According to LAK on r2SCAN geometries, an O atom (bonded to 4 In at 2.14 to 2.26 Å) in amorphous In-Zn oxide (In:Zn = 2:1) (defect-free, quenched sample 8) (remark: such values missed their lab check; a learned potential made the glass) has a quadrupole coupling C_Q of ¹⁷O of 1.55 MHz.